Simulation summary

compound  symmetry  system  functional  remark  result
orthorhombic HfTaW<sub>4</sub>  Cmmm  -  PET-OMAD-S (machine-learned potential)  -  compression modulus 222 GPa
tetragonal ordered KMg<sub>0.5</sub>Cd<sub>0.5</sub>P  P-4m2  -  PET-OMAD-S (machine-learned potential)  -  compression modulus 31 GPa
orthorhombic CSi<sub>7</sub>  Amm2  shear strain of +3.38% between the [100] and [001] directions  Tersoff (force field)  without LO-TO splitting  top zone-centre optical mode 791 1/cm
hexagonal BaPt<sub>3</sub>Si<sub>2</sub>  P6/mmm  at the lattice parameters of BaPt<sub>3</sub>Ge<sub>2</sub>  LAK  -  calculated band gap 0.00 eV